Simulation summary

Calculations on the gas-phase silylation Co(acac)2 + SiH4 → Co(SiH3)(acac) + Hacac (Hacac: acetylacetone (enol), acac: acetylacetonate) with transition-state theory with Eckart tunneling on r2SCAN-D4//ωB97X-D3(BJ) (remark: not checked against measurements) yield a log10 of the high-pressure-limit rate constant (cm³ molecule⁻¹ s⁻¹) at 100 °C of -30.8, a log10 of the high-pressure-limit rate constant (cm³ molecule⁻¹ s⁻¹) at 200 °C of -26.8, a log10 of the high-pressure-limit rate constant (cm³ molecule⁻¹ s⁻¹) at 300 °C of -24.2 and a log10 of the high-pressure-limit rate constant (cm³ molecule⁻¹ s⁻¹) at 400 °C of -22.4.
With transition-state theory with Eckart tunneling on r2SCAN-D4//ωB97X-D3(BJ), we obtain for the gas-phase abstraction Ni(tmeda)Cl2 + CH3 → Ni(CH3N(CH3)CH2CHN(CH3)CH3)Cl2 + CH4 (tmeda: tetramethylethylenediamine) (remark: not checked against measurements; spin-contaminated) a log10 of the high-pressure-limit rate constant (cm³ molecule⁻¹ s⁻¹) at 100 °C of -16.0, a log10 of the high-pressure-limit rate constant (cm³ molecule⁻¹ s⁻¹) at 200 °C of -15.6, a log10 of the high-pressure-limit rate constant (cm³ molecule⁻¹ s⁻¹) at 300 °C of -15.2 and a log10 of the high-pressure-limit rate constant (cm³ molecule⁻¹ s⁻¹) at 400 °C of -14.9.
Calculations on the gas-phase oxidative addition RhCl(PF3)2 + HCl → RhHCl2(PF3)2 with transition-state theory with Eckart tunneling on PW6B95-D3(BJ)//ωB97X-D3(BJ) (remark: the same calculation in ωB97M-V missed its lab check on rates; overstated, as the saddle lies below the reactants; may be far slower at low pressure) yield a log10 of the high-pressure-limit rate constant (cm³ molecule⁻¹ s⁻¹) at 100 °C of -12.2, a log10 of the high-pressure-limit rate constant (cm³ molecule⁻¹ s⁻¹) at 200 °C of -12.4, a log10 of the high-pressure-limit rate constant (cm³ molecule⁻¹ s⁻¹) at 300 °C of -12.5 and a log10 of the high-pressure-limit rate constant (cm³ molecule⁻¹ s⁻¹) at 400 °C of -12.5.
With transition-state theory with Eckart tunneling on ωB97M-V//ωB97X-D3(BJ), we obtain for the gas-phase ligand exchange NiCp2 + Al(CH3)3 → Ni(CH3)Cp + Al(CH3)2Cp (remark: not checked against measurements; one step's saddle wasn't found in DFT) a log10 of the high-pressure-limit rate constant (cm³ molecule⁻¹ s⁻¹) at 100 °C of -22.7, a log10 of the high-pressure-limit rate constant (cm³ molecule⁻¹ s⁻¹) at 200 °C of -19.5, a log10 of the high-pressure-limit rate constant (cm³ molecule⁻¹ s⁻¹) at 300 °C of -18.2 and a log10 of the high-pressure-limit rate constant (cm³ molecule⁻¹ s⁻¹) at 400 °C of -17.5.
Calculations on the oxygen-transfer redox reaction MoI4(g) + N2O(g) → MoOI4(g) + N2(g) with transition-state theory with Eckart tunneling on PBE0-D3(BJ)//ωB97X-D3(BJ) (remark: the same calculation in ωB97M-V missed its lab check on rates; spin-contaminated; needs a change of spin, so may be far slower; a path in another spin may be far faster) yield a log10 k (k in cm³ molecule⁻¹ s⁻¹, 100 °C, singlet path, high-pressure limit) of -32.1, a log10 k (k in cm³ molecule⁻¹ s⁻¹, 200 °C, singlet path, high-pressure limit) of -28.3, a log10 k (k in cm³ molecule⁻¹ s⁻¹, 300 °C, singlet path, high-pressure limit) of -25.6 and a log10 k (k in cm³ molecule⁻¹ s⁻¹, 400 °C, singlet path, high-pressure limit) of -23.7.
Calculations on the gas-phase protolysis WH2Cp2 + HCl → WHCp2Cl + H2 with transition-state theory with Eckart tunneling on ωB97M-V//ωB97X-D3(BJ) (remark: this method missed its lab check on rates) yield a log10 of the high-pressure-limit rate constant (cm³ molecule⁻¹ s⁻¹) at 100 °C of -29.1, a log10 of the high-pressure-limit rate constant (cm³ molecule⁻¹ s⁻¹) at 200 °C of -25.6, a log10 of the high-pressure-limit rate constant (cm³ molecule⁻¹ s⁻¹) at 300 °C of -23.3 and a log10 of the high-pressure-limit rate constant (cm³ molecule⁻¹ s⁻¹) at 400 °C of -21.6.
Calculations on the exchange reaction TaBr5(g) + Si2H6(g) → TaHBr4(g) + SiH3SiH2Br(g) with transition-state theory with Eckart tunneling on ωB97M-V//ωB97X-D3(BJ) (remark: not checked against measurements) yield a log10 of the high-pressure-limit rate constant (cm³ molecule⁻¹ s⁻¹) at 100 °C of -24.0, a log10 of the high-pressure-limit rate constant (cm³ molecule⁻¹ s⁻¹) at 200 °C of -22.0, a log10 of the high-pressure-limit rate constant (cm³ molecule⁻¹ s⁻¹) at 300 °C of -20.7 and a log10 of the high-pressure-limit rate constant (cm³ molecule⁻¹ s⁻¹) at 400 °C of -19.7.
With transition-state theory with Eckart tunneling on ωB97M-V//ωB97X-D3(BJ), we obtain for the formation of MoH(O)(SiH3O)F2 from MoO2F2 and SiH4 via gas-phase addition (remark: not checked against measurements; may be far slower at low pressure) a log10 of the high-pressure-limit rate constant (cm³ molecule⁻¹ s⁻¹) at 100 °C of -24.1, a log10 of the high-pressure-limit rate constant (cm³ molecule⁻¹ s⁻¹) at 200 °C of -21.8, a log10 of the high-pressure-limit rate constant (cm³ molecule⁻¹ s⁻¹) at 300 °C of -20.3 and a log10 of the high-pressure-limit rate constant (cm³ molecule⁻¹ s⁻¹) at 400 °C of -19.2.
Calculations on H + AlH(CH3)2 → H2 + Al(CH3)2 (abstraction, gas phase) with transition-state theory with Eckart tunneling on PW6B95-D3(BJ)//ωB97X-D3(BJ) (remark: in ωB97M-V at 300 °C it's limited by collisions, so only an upper bound; overstated, as the saddle lies below the reactants) yield a log10 of the high-pressure-limit rate constant (cm³ molecule⁻¹ s⁻¹) at 100 °C of -8.7, a log10 of the high-pressure-limit rate constant (cm³ molecule⁻¹ s⁻¹) at 200 °C of -8.6, a log10 of the high-pressure-limit rate constant (cm³ molecule⁻¹ s⁻¹) at 300 °C of -8.6 and a log10 of the high-pressure-limit rate constant (cm³ molecule⁻¹ s⁻¹) at 400 °C of -8.7.
With transition-state theory with Eckart tunneling on PW6B95-D3(BJ)//ωB97X-D3(BJ), we obtain for the gas-phase protolysis Ir(MeCp)(cod) + HCl → Ir(cod)Cl + MeCpH (MeCpH: 1-methylcyclopentadiene, cod: 1,5-cyclooctadiene) (remark: the same calculation in ωB97M-V missed its lab check on rates) a log10 of the high-pressure-limit rate constant (cm³ molecule⁻¹ s⁻¹) at 100 °C of -26.9, a log10 of the high-pressure-limit rate constant (cm³ molecule⁻¹ s⁻¹) at 200 °C of -24.1, a log10 of the high-pressure-limit rate constant (cm³ molecule⁻¹ s⁻¹) at 300 °C of -22.2 and a log10 of the high-pressure-limit rate constant (cm³ molecule⁻¹ s⁻¹) at 400 °C of -20.9.
Calculations on the gas-phase insertion pathway from SiH2Cl2 + SiF2 to SiHCl2SiHF2 with transition-state theory with Eckart tunneling on ωB97M-V//ωB97X-D3(BJ) (remark: this method missed its lab check on rates; may be far slower at low pressure) yield a log10 of the high-pressure-limit rate constant (cm³ molecule⁻¹ s⁻¹) at 100 °C of -31.5, a log10 of the high-pressure-limit rate constant (cm³ molecule⁻¹ s⁻¹) at 200 °C of -27.9, a log10 of the high-pressure-limit rate constant (cm³ molecule⁻¹ s⁻¹) at 300 °C of -25.5 and a log10 of the high-pressure-limit rate constant (cm³ molecule⁻¹ s⁻¹) at 400 °C of -23.7.
With transition-state theory with Eckart tunneling on r2SCAN-D4//ωB97X-D3(BJ), we obtain for the gas-phase insertion pathway from RhH(CO)4 + SiH2 to Rh(SiH3)(CO)4 (remark: the same calculation in ωB97M-V missed its lab check on rates; a lower saddle may exist; overstated, as the saddle lies below the reactants; may be far slower at low pressure) a log10 of the high-pressure-limit rate constant (cm³ molecule⁻¹ s⁻¹) at 100 °C of -9.4, a log10 of the high-pressure-limit rate constant (cm³ molecule⁻¹ s⁻¹) at 200 °C of -9.3, a log10 of the high-pressure-limit rate constant (cm³ molecule⁻¹ s⁻¹) at 300 °C of -9.3 and a log10 of the high-pressure-limit rate constant (cm³ molecule⁻¹ s⁻¹) at 400 °C of -9.4.